1. Rh(111) with adsorbed cyclo-C(CH2)CHCHCHCH: rev-vdW-DF2 (remark: this method missed its lab check) binding energy to the surface (negative if bound) -3.69 eV, reaction energy of formation from gaseous CH4 and gaseous H2 4.15 eV
2. (100) 180° DW in polar Pca21-phase Hf0.5Zr0.5O2, with the tetragonal pattern kept and the polar layers in register, cations ordered in planes that alternate along c: r2SCAN (remark: not checked against measurements) DW energy 225.3 mJ/m², barrier per unit wall area for the whole wall to advance one step, oxygen through the cation plane 928.8 mJ/m², ΔP_wall, oxygen crossing the cation plane 137.3 μC/cm²
3. aqueous Sc-O scission with HF2⁻ as the etching species (Sc(OH)2(H2O)-OSc(OH)2(H2O) cluster for Sc2O3), 3 further explicit waters, etchant at 1 mol/L, a path on which the metal first binds the new group: ωB97M-V/SMD//B3LYP-D4 (remark: this method missed its lab check; the change with temperature is unreliable; the metal has fewer neighbors than in many solids, so may react far more easily than its film; the metal may hold too few waters; ωB97M-V's barriers on metals are below measured ones; forms with a further bridge, which can be much lower, were left out) Gibbs free energy barrier at 80 °C (largest rise from the reactants or any preceding minimum) 55.6 kJ/mol, common logarithm of the transition-state theory (TST) rate per bond per second in 1 molar etchant at 80 °C 4.6
4. AcBbA BcCaB configuration of double-layer Ga2S3 (α-In2Se3 structure type, inner cations tetrahedral, outer cations octahedral), sites lettered from the bottom, anions in capitals: HSE06 on r2SCAN+rVV10 geometries (remark: not checked against measurements) valence band maximum at 0.31 of the way from Γ to M relative to the upper vacuum level -7.507 eV, projected weight of the highest-energy valence band state on layer 1 from the bottom 19 %, projected weight of the highest-energy valence band state on layer 2 from the bottom 81 %, Γ-point CB edge position vs. top vacuum level -4.864 eV, layer-resolved CBM weight (layer 1, numbered bottom to top) 50 %, layer-resolved CBM weight (layer 2, numbered bottom to top) 50 %
5. a-InGaZnO4 (cooling rate 270 K/ps), Ga atom (bonded to 4 O; 3.52 Å from the defect) at interstitial H (charge -1; as a hydroxyl; nearest metals Zn at 2.4 Å, Ga at 2.4 Å, Ga at 2.5 Å, In at 2.7 Å and Zn at 2.7 Å): r2SCAN (remark: not checked against measurements; a learned potential made the glass; the structure isn't a minimum in HSE06; it may ionize in a larger cell; metals trap two of the electrons, and in HSE06 such forms are almost never as stable as charge +1; without the cell's charged background, about 0.2 eV higher per unit of positive charge; with the core hole its sign may differ) initial-state gallium 1s core-electron binding energy minus its mean value in the film without defects 0.00 eV, Ga 1s binding energy shift in the initial-state approximation, relative to the same atom without the defect 0.03 eV
6. gas-phase oxidative addition of N2H4 to Ru(CO)3 to form Ru(NH2)2(CO)3: ωB97X-D3(BJ) (remark: spin-contaminated) ΔS‡ (298 K, 1 bar, singlet path, vs. separated reactants) -179.7 J/(mol K), ZPE contribution to ΔH‡ relative to the separated reactants on the singlet surface -2.5 kJ/mol
7. clean (100) surface of TiN, bis(ethylcyclopentadienyl)ruthenium adsorbed on a full inhibitor layer of aniline (bound by aniline → C6H6N* + ½ H2; 4.5 per nm²), 1.78 nm² cell, gas at 10 Pa: transition-state theory on optB88-vdW//r2SCAN+rVV10 (remark: not checked against measurements; with estimated vibrations) log10 of the fractional coverage of physisorbed or chemisorbed intact molecules in equilibrium with the gas at 250 °C, not counting reactions -8.4
8. dissociation of adsorbed CO into adsorbed C and O atoms on Mo(110) with 7.1 preadsorbed CO per nm², 1.12 nm² cell: r2SCAN+rVV10//rev-vdW-DF2 (remark: not checked against measurements; the layer rearranges into a higher form than its reference, and a lower one may exist) ΔE of reaction with adsorbates at infinite separation -1.98 eV